Pd7InSb2P2 in I4/mmm was studied in DFT (r2SCAN), where its Pd–P nearest-neighbor distance equals 2.33 Å, its Pd–Sb nearest-neighbor distance equals 2.70 Å and its Pd–In nearest-neighbor distance equals 2.75 Å.

intermetallic YNb2Al4 in I4/mmm was studied in DFT (r2SCAN) (remark: metallic, and in good metals electrons carry most of the heat), where its electronic thermal conductivity κ_e at room temperature estimated using the Wiedemann-Franz law equals 29 W m-1 K-1, its bulk/shear modulus ratio equals 1.46, its speed of longitudinal sound waves equals 6.84 km s⁻¹, its transverse wave speed c_T equals 4.09 km s⁻¹, its average elastic wave velocity v_m equals 4.53 km s⁻¹, its Θ_D equals 510 K and its minimum lattice thermal conductivity κ_min equals 1.2 W m-1 K-1.

Within r2SCAN+rVV10, In2Te2Se in Cc is found to have a mean Bader basin volume V_Bader of In of 23.5 Å³, a mean Bader basin volume V_Bader of Te of 42.3 Å³ and a mean Bader basin volume V_Bader of Se of 38.3 Å³.

Within DFT (r2SCAN), platinum germanide (Pt5Ge) in C2/m is found to have a density of states at the Fermi level of 0.70 per eV per atom.

Within DFT (r2SCAN), vanadium iron germanide (VFe14Ge) in Cmmm is found to have a V 3d orbital occupancy per atom of 3.9, a V 3d-band center vs. E_F (occupied states) of -2.69 eV, a Fe 3d orbital occupancy per atom of 6.8, a Fe 3d-band center vs. E_F (occupied states) of -2.49 eV, a Ge 4s orbital occupancy per atom of 1.5 and a Ge 4s-band center vs. E_F (occupied states) of -10.15 eV.

Within r2SCAN+rVV10, C38H30Cl2O2P2Ru in P-1 is found to have a conduction-band effective mass at 2° from the a axis of 4.1 mₑ and an effective mass of electrons at an angle of 18° to [111] of 42 mₑ.

ScHf3Ir2 in Pmc21 was studied in DFT (r2SCAN), where its Sc 3d orbital occupancy per atom equals 1.8, its Sc 3d-band center vs. E_F (occupied states) equals -1.94 eV, its Hf 5d orbital occupancy per atom equals 3.0, its Hf 5d-band center vs. E_F (occupied states) equals -2.44 eV, its Ir 5d orbital occupancy per atom equals 7.9 and its Ir 5d-band center vs. E_F (occupied states) equals -3.26 eV.

barium uranium titanium sulfide (Ba2UTiS6) in C2/m was studied in r2SCAN+rVV10, where its Ti–S nearest-neighbor distance equals 2.43 Å, its U–S nearest-neighbor distance equals 2.60 Å and its Ba–S nearest-neighbor distance equals 3.15 Å.

Within r2SCAN+rVV10, calcium cerium actinium phosphide (CaCeAc2P4) in P2/m is found to have a Ce–P nearest-neighbor distance of 2.87 Å, a Ca–P nearest-neighbor distance of 2.97 Å and an Ac–P nearest-neighbor distance of 3.06 Å.

Within r2SCAN+rVV10, barium bismuth gold telluride (BaBiAuTe3) in P2_1/m is found to have a bulk/shear modulus ratio of 1.91, a speed of longitudinal sound waves of 2.80 km s⁻¹, a transverse wave speed c_T of 1.56 km s⁻¹, an average elastic wave velocity v_m of 1.73 km s⁻¹, a Θ_D of 159 K and a minimum lattice thermal conductivity κ_min of 0.31 W m-1 K-1.

Within DFT (r2SCAN), titanium iron silicide (Ti2Fe3Si4) in Cmce is found to have a mean Bader basin volume V_Bader of Ti of 9.9 Å³, a mean Bader basin volume V_Bader of Fe of 12.7 Å³ and a mean Bader basin volume V_Bader of Si of 13.8 Å³.

Within r2SCAN+rVV10, Cs3Bi7Se12 in Cm is found to have a shear modulus of elasticity of 17.7 GPa, a Young's modulus of 44.9 GPa, a Poisson's ratio σ of 0.26, a calculated density of 6.43 g cm⁻³, a bulk modulus of 31.3 GPa and a universal elastic anisotropy index of 0.51.

calcium silver tantalum oxide (Ca2AgTaO6) in P2_1/m was studied in r2SCAN shifted to the HSE06 gap, where its calculated onset energy in excess of the band gap E_g equals 0.24 eV, its absorption threshold for vertical transitions at α = 10 μm⁻¹ equals 2.13 eV, its direct absorption coefficient at 589 nm equals 7.0 per μm and its ideal solar cell efficiency for a 0.5 μm thick absorber with direct absorption only equals 21.0 %.

KGdGeSe4 in P2_1 was studied in r2SCAN+rVV10, where its atomic volume equals 28.3 Å³ per atom.

Within DFT (r2SCAN), intermetallic MgRhAu2 in P4/mmm is found to have a bulk modulus K of 150 GPa.

Within r2SCAN+U, GaCrGeO6 in P4_2nm is found to have an atomic volume of 9.5 Å³ per atom.

Within r2SCAN+U, MnSb2O6 in P321 is found to have a m_e* of 0.31 mₑ.

rubidium samarium plutonium telluride (Rb2SmPuTe4) in P2/m was studied in r2SCAN+rVV10 shifted to the HSE06 gap, where its refractive index at 589 nm nearly normal to the ab plane equals 2.43, its refractive index at 589 nm for light polarized at 6° to a equals 2.77 and its refractive index at 589 nm for light polarized along b equals 2.83.

Within DFT (r2SCAN), intermetallic La2Pt4Ga3Sn in P-4m2 is found to have a density of states at the Fermi level of 0.49 per eV per atom.

Li2PdP4O12 in P-1 was studied in hybrid DFT (HSE06), where its calculated lowest direct bandgap equals 4.12 eV and its calculated E_g^SOC equals 4.03 eV.

Within DFT (r2SCAN), MgZr2Ni9 in P4/mmm is found to have a reflectivity at 450 nm of 61 %, a reflectivity at 550 nm of 62 %, a reflectivity at 633 nm of 67 % and a reflectivity at 650 nm of 67 %.

Within DFT (r2SCAN), intermetallic V8Cr2Ir in C2/m (remark: metallic, and in good metals electrons carry most of the heat) is found to have a bulk/shear modulus ratio of 3.31, a speed of longitudinal sound waves of 6.26 km s⁻¹, a transverse wave speed c_T of 2.90 km s⁻¹, an average elastic wave velocity v_m of 3.27 km s⁻¹, a Θ_D of 415 K and a minimum lattice thermal conductivity κ_min of 1.2 W m-1 K-1.

Within r2SCAN+rVV10, Cs2Cu2AuI6 in C2/m is found to have a Cu–I nearest-neighbor distance of 2.50 Å, an Au–I nearest-neighbor distance of 2.77 Å and a Cs–Au nearest-neighbor distance of 3.68 Å.

Cs3PaSn2S6 in C2/m was studied in r2SCAN+rVV10, where its Pa–S nearest-neighbor distance equals 2.67 Å, its Sn–S nearest-neighbor distance equals 2.91 Å and its Cs–S nearest-neighbor distance equals 3.42 Å.

Within r2SCAN+U+rVV10, TlCrSnCl6 in P312 is found to have an unsigned on-site spin magnetic moment (Cr, w/ SOC) of 2.73 μB.

Within DFT (r2SCAN), FrTl(SO4)2 in R-3 is found to have an O 2p orbital occupancy per atom of 4.9 and a centre of gravity of the occupied O 2p states with respect to the top of the valence band of -2.59 eV.

Sc3AsTe3 in P6_3/m was studied in r2SCAN+rVV10, where its solar absorptivity of the opaque material equals 65 %, its luminous transmittance T_lum for a 10 nm thin film equals 37 %, its width of the photon-energy range with hyperbolic dispersion equals 0.00 eV and its absorptive part ε_2 of the interband dielectric function averaged from 800 to 2500 nm equals 4.6.

In the lab, ZnS (phase not stated) shows a shear modulus of 33 GPa (ceramic, 293 K, polycrystal average computed from measured single-crystal data), a Young's modulus of 76 GPa and a density of 4.09 g/cm³ (298 K, CVD). In the lab, ZnS (sphalerite, F-43m) shows a Poisson's ratio of 0.29 (CVD material) and a bulk modulus of 76.9 GPa. zinc sulfide (ZnS) in P6_3mc was studied in DFT (r2SCAN), where its shear modulus of elasticity equals 35.8 GPa, its Young's modulus equals 93.1 GPa, its Poisson's ratio σ equals 0.30, its calculated density equals 4.13 g cm⁻³, its bulk modulus equals 78.5 GPa and its universal elastic anisotropy index equals 0.17.

Within hybrid DFT (HSE06), half-Heusler ZrRuTe is found to have a calculated energy band gap of 1.75 eV.

Within r2SCAN+rVV10, potassium sodium silver phosphide (K3NaAg2P2) in Pm is found to have an energy separation between the two highest valence bands of 0.15 eV.

HfIrPdGa in I-4m2 was studied in DFT (r2SCAN), where its Hf 5d orbital occupancy per atom equals 3.0, its Hf 5d-band center vs. E_F (occupied states) equals -3.50 eV, its Ir 5d orbital occupancy per atom equals 8.0, its Ir 5d-band center vs. E_F (occupied states) equals -3.25 eV, its Pd 4d orbital occupancy per atom equals 9.1 and its Pd 4d-band center vs. E_F (occupied states) equals -4.19 eV.

ZnInON in Pca21 was studied in hybrid DFT (HSE06), where its calculated lowest direct bandgap equals 1.34 eV and its calculated E_g^SOC equals 1.33 eV.